Simulation summary

With HSE06 hybrid DFT, we obtain for hexagonal Gd₂Cu₂GeSn (P6̄m2, #187) a bulk modulus K of 81 GPa.
With GGA-PBEsol, we obtain for cubic InZnNiTi (F4̄3m, #216) a bulk modulus K of 136 GPa.
Calculations on tetragonal Al₂PbS₄ (I422, #97) with PBEsol+SOC yield a bulk modulus K of 44 GPa.
With r2SCAN meta-GGA, we obtain for tetragonal GaInCuAuSe₄ (I4̄, #82) a bulk modulus K of 64 GPa.
Calculations on orthorhombic Al₄Pd₂YBa (Amm2, #38) with GGA-PBEsol yield a bulk modulus K of 66 GPa.
Calculations on Zn3Cu (Pmmm) with PET-OMAD-S (machine-learned potential) yield a bulk modulus K of 101 GPa.
With MACE-MPA-0 (machine-learned potential), we obtain for tetragonal RuTi₂Ta₂ (I4/mmm, #139) a bulk modulus K of 146 GPa.
Calculations on Sr6GeO8 (Fm-3m) with GGA-PBEsol yield a bulk modulus K of 96 GPa.
Calculations on monoclinic In₂Ag₆Ca₃Sr (Pm, #6) with GGA-PBEsol yield a bulk modulus K of 54 GPa.
Calculations on CuNiH3 (Pm-3m) with GGA-PBEsol yield a bulk modulus K of 150 GPa.
Calculations on TiPd2Zn3 (P4mm) with GGA-PBEsol yield a bulk modulus K of 142 GPa.
Calculations on tetragonal InLuYO₂ (I4mm, #107) with MACE-MPA-0 (machine-learned potential) yield a bulk modulus K of 53 GPa.
Calculations on tetragonal AuMgBa₂ (P4/mmm, #123) with HSE06 hybrid DFT yield a bulk modulus K of 21 GPa.
Calculations on TaRu2Co (P4/mmm) with GGA-PBEsol yield a bulk modulus K of 293 GPa.
Calculations on hexagonal RhLaGe (P6̄m2, #187) with GGA-PBEsol yield a bulk modulus K of 101 GPa.
With PET-OMAD-S (machine-learned potential), we obtain for CsCl-type CsBr (Pm3̄m, #221) a bulk modulus K of 15 GPa. In experiments on it, the bulk modulus is 16.7 GPa.
Calculations on trigonal Pt₂TiSe₄Te₂ (P3̄m1, #164) with rVV10 yield a bulk modulus K of 48 GPa.
Calculations on tetragonal V₅ZrC₆ (P4/mmm, #123) with GGA-PBEsol yield a bulk modulus K of 292 GPa.
With MACE-MPA-0 (machine-learned potential), we obtain for LaGa2Ge2 (P-3m1) a bulk modulus K of 57 GPa.
Calculations on orthorhombic Zn₅Mo (Cmmm, #65) with GGA-PBEsol yield a bulk modulus K of 132 GPa.
Calculations on tetragonal NiMg₅ (P4/mmm, #123) with GGA-PBEsol yield a bulk modulus K of 47 GPa.
Calculations on monoclinic KCsAs₂O₄ (C2, #5) with SevenNet-0 (machine-learned potential) yield a bulk modulus K of 26 GPa.
With GGA-PBEsol, we obtain for cubic BeNaRb₂F₆ (Fm3̄m, #225) a bulk modulus K of 46 GPa.
With GGA-PBEsol, we obtain for tetragonal AuRhHf₄ (P4/mmm, #123) a bulk modulus K of 152 GPa.